DFT results

Calculations on Ga₂Ag₆Ba [P4/mmm] with r²SCAN yield a Vzz at the Ba nucleus of 1.11 ×10²¹ V/m², an EFG asymmetry (Ba) of 0.00, a size of the Ba NMR quadrupolar coupling CQ of 6.31 MHz, a maximum barium nuclear quadrupole resonance (NQR) frequency of 3.16 MHz, a Vzz at the Ga nucleus of 0.72 ×10²¹ V/m² and an EFG asymmetry (Ga) of 0.00. With r²SCAN, we obtain for Mn₂YGe₂ [I4/mmm] a Vzz at the Y nucleus of -1.50 ×10²¹ V/m², an EFG asymmetry (Y) of 0.00, a Vzz at the Mn nucleus of -0.18 ×10²¹ V/m², an EFG asymmetry (Mn) of 0.67, a size of the Mn NMR quadrupolar coupling CQ of 1.47 MHz and a maximum manganese nuclear quadrupole resonance (NQR) frequency of 0.411 MHz. Calculations on LaCaKH₆ [P-6] with r²SCAN yield an electron band mass of 1.40 mₑ. Calculations on TlCe(SO4)2 [R-3m] with r²SCAN+U yield an on-site magnetic moment m_Ce of 0.96 μ_B. Calculations on ZnHgTe₂ [P-4m2] with r²SCAN yield a r2SCAN-calculated gap in the absence of spin-orbit effects of 0.54 eV. Calculations on C₃₀H₁₈F₁₂N₆P₂RhS₆ [C2/m] with r²SCAN+rVV10 yield an average Bader volume of F of 15.1 Å3. With r²SCAN, we obtain for SnAu₂Ca₂ [Immm] an enthalpy of formation of -0.80 eV per atom. With r²SCAN+rVV10 shifted to the HSE06 gap, we obtain for C₇H₈ClNO₆ [P-1] a n(0) of 1.73, a clamped-ion dielectric permittivity ε(∞) of 2.98, a real part of the complex refractive index at 589 nm of 1.76, an optical birefringence (λ → ∞) of 0.311, a double refraction for 589 nm light of 0.352 and an Abbe number of 27.